Task: estimate the r2SCAN result for Fe1 Ni3 (I4/mmm, No. 139).
Answer: bulk modulus 208 GPa

Task: estimate the r²SCAN+D4 result for O12 S1 Te3 (P-1, No. 2).
Answer: bulk modulus 53 GPa

Task: estimate the r²SCAN+rVV10 result for Al3 C1 (R-3m, No. 166).
Answer: bulk modulus 124 GPa

Task: estimate the r2SCAN result for Co4 Nb1 Zn4 (I4/mmm, No. 139).
Answer: bulk modulus 142 GPa

Q: What does r2SCAN give for As16 In14 Mn1 Na1 Zn1 (C2, No. 5)?
A: The bulk modulus is 56 GPa.

Task: estimate the r2SCAN result for Be2Zn3Al5As5Te5 (P2221).
Answer: bulk modulus 63 GPa

Q: What does r2SCAN give for Al4 F15 Ir1 (R-3c, No. 167)?
A: The bulk modulus is 51 GPa.

Task: estimate the r2SCAN result for KBa3MgTa3N8 (P21/c).
Answer: bulk modulus 75 GPa

Task: estimate the r2SCAN result for Al2 O3 (Pm, No. 6).
Answer: bulk modulus 165 GPa
Experiment gives Al2 O3 (phase not stated) a bulk modulus of 263 GPa.

Q: What does r²SCAN+rVV10 give for Ag1 Cu1 Sn1 Te3 (P2_1/m, No. 11)?
A: The bulk modulus is 42 GPa.

Q: What does r2SCAN give for Ba1 Cu2 Ge1 S4 (P3_121, No. 152)?
A: The bulk modulus is 63 GPa.

Q: What does r2SCAN give for Pd30Rh6Te23 (P1)?
A: The bulk modulus is 87 GPa.